r2SCAN+rVV10 run on α-cristobalite SiO2(101) with 4.9 single silanols per nm², band of the symmetric Ge-O stretch of OH bonded to Ge (one mode per cell) at the reacting site before the step Ge-O-H* + HfCl4 → Ge-O-HfCl3* + HCl (earlier: GeCl4 binds at O-H and loses Cl as HCl, then H2O replaces the grafted group's Cl with OH, releasing HCl (three times)), 1.6 nm² cell (remark: not checked against measurements; less sure, as it couples to atoms that were held) finished: infrared intensity I_⊥ (per cell, field perpendicular to the surface plane) = 4.7 km/mol